Simulation summary

When a water interstitial (H2O or 2 OH) in a-InGaZnO4 (quench rate 3 K ps⁻¹) (at a site beside a void where it rests at charge 0 as two hydroxyls, with O bonded to Ga at 1.91 Å, Zn at 2.01 Å, Zn at 2.09 Å, and O bonded to Ga at 2.01 Å, In at 2.26 Å) is calculated with HSE06 (relaxed in HSE06) (remark: a learned potential made the glass; not checked against measurements, and a related check on crystals missed; one site in one model), the energy as two hydroxyls less that as the whole molecule is -1.18 eV.